Simulation summary

1. α-quartz silica (P3<sub>2</sub>21), Ge incorporated on the Si sublattice, M<sub>tot</sub> = 0 μ_B at q = 0, M<sub>tot</sub> = 1 μ_B at q = -1: HISS (remark: the same atoms are lower as another defect; one vibration describes it poorly; such values missed their lab check) mean number of phonons emitted (Huang–Rhys factor) on relaxing in charge state 0 from the charge -1 geometry 98, energy of the effective phonon mode at charge 0, 1D configuration coordinate for the 0/-1 transition 28 meV, energy of the effective phonon mode at charge -1, 1D configuration coordinate for the 0/-1 transition 33 meV, luminescence band width at 0 K for capture of a hole by the defect with charge -1 0.75 eV